Ta2NiGe (P21/m)
functional: r2SCAN
shortest distance between two atoms: 2.318 Å

Fe2Ni5 (C2/m)
functional: PBEsol
shortest distance between two atoms: 2.441 Å

monoclinic Ta₃Nb₈ intermetallic (C2/m)
functional: r2SCAN
shortest distance between two atoms: 2.830 Å

Co2Ag2Cu (C2/m)
functional: PBEsol
shortest distance between two atoms: 2.309 Å

monoclinic FePt₂Ni₆ intermetallic (C2/m)
functional: r2SCAN
shortest distance between two atoms: 2.437 Å

monoclinic Y₂LuScO₆ (yttrium lutetium scandium oxide) (P2₁/c)
functional: HSE06
shortest distance between two atoms: 2.081 Å

monoclinic La₃CuO₆ (lanthanum copper oxide) (P2/m)
functional: HSE06
shortest distance between two atoms: 1.846 Å

monoclinic CaVAs₂O₈ (C2/m)
functional: PBEsol
shortest distance between two atoms: 1.654 Å